First-principles data

According to RPBE ΔSCF on r2SCAN+rVV10 geometries, a surface Mo atom (bonded to 10 Mo, and to O of the adsorbate; 1.2 Å below the adsorbate-free surface's top heavy atom) beside reacted 2,2,6,6-tetramethyl-3,5-heptanedione (enol) (split into C11H19O2 (on Mo) and H (on O)) on O(2×1)/Mo(110) with threefold-hollow adsorption at θ_O = 0.5 (θ = 0.55 nm⁻²) (remark: its lab check passed, but had no case like this; other products may be lower) has a BE(Mo 3d5/2) relative to the Fermi edge with single-line experimental calibration of 227.69 eV and a Mo 3d5/2 core-level shift with respect to the substrate line of -0.20 eV.